1. amorphous HfO₂ film surface with an areal OH density of 6.7/nm², reaction O-H* + ZrCl4 → O-ZrCl3* + HCl at a full inhibitor layer of (dimethylamino)trimethylsilane (bound by SiMe3(NMe2) + H* → SiC3H9* + C2H7N; 2.5 per nm²), less one molecule per cell,, 1.19 nm² cell: ωB97M-V//r2SCAN+rVV10 (remark: not checked against measurements; one patch of a glass that a learned potential made) transition-state energy (relative to the separated reactants) -1.39 eV, activation barrier (from the adsorbed state) 1.05 eV, shift of the transition-state energy by the inhibitor (inhibited less uninhibited surface, each at its best site) 0.27 eV, reaction energy (from the separated reactants to the adsorbed products) -1.82 eV, reaction energy (from the separated reactants to the separated products) -1.56 eV
2. clean (100) surface of TiN, reaction Ru(chd)(CO)3 → C9H7O3Ru* + H* (by C-H scission, on the surface's metal atoms; Ru(chd)(CO)3 = tricarbonyl(1,3-cyclohexadiene)ruthenium) at a full inhibitor layer of ethanol (bound by EtOH → C2H5O* + ½ H2; 6.7 per nm²), 1.78 nm² cell, gas at 10 Pa: transition-state theory on r2SCAN+rVV10 (remark: not checked against measurements; from a constrained structure, not a true saddle; with estimated vibrations) log10 of the reaction probability per collision (250 °C) -33.4
3. amorphous SiO₂ film surface with an areal OH density of 4.1/nm², bis(1-dimethylamino-2-propoxo)copper adsorbed on a full inhibitor layer of (dimethylamino)trimethylsilane (bound by SiMe3(NMe2) + H* → SiC3H9* + C2H7N; 2.8 per nm²), less one molecule per cell,, 1.45 nm² cell: transition-state theory on HSE06-D3(BJ)//r2SCAN+rVV10 (remark: not checked against measurements; one patch of a glass that a learned potential made; the slab has a lower form; with estimated vibrations) Arrhenius activation energy of molecular desorption (250 °C) 1.01 eV, log10 of the rate constant of molecular desorption in s⁻¹ (150 °C) 7.0, log10 of the rate constant of molecular desorption in s⁻¹ (250 °C) 9.3, log10 of the rate constant of molecular desorption in s⁻¹ (350 °C) 10.8
4. W (110), bare, reaction Hf(MeCp)2Me2 → C14H19Hf* + H* (by C-H scission; Hf(MeCp)2Me2 = dimethylbis(methylcyclopentadienyl)hafnium) at a full inhibitor layer of acetic acid (bound by AcOH → C2H3O2* + ½ H2; 7.4 per nm²), less one molecule per cell,, 1.48 nm² cell, gas at 10 Pa: transition-state theory on rev-vdW-DF2//r2SCAN+rVV10 (remark: not checked against measurements; its electronic state is in doubt; with estimated vibrations) Arrhenius activation energy of the reaction from the adsorbed state (250 °C) 2.32 eV, log10 of the rate constant of the reaction from the adsorbed state in s⁻¹ (250 °C) -11.0
5. Ru (0001), bare, bis(ethylcyclopentadienyl)ruthenium adsorbed on a full inhibitor layer of imidazole (bound by imidazole → C3H3N2* + ½ H2; 4.4 per nm²), 1.57 nm² cell, gas at 10 Pa: transition-state theory on rev-vdW-DF2//r2SCAN+rVV10 (remark: not checked against measurements; with estimated vibrations) log10 of the equilibrium fractional coverage by the intact molecule, ignoring reactions (250 °C) -9.6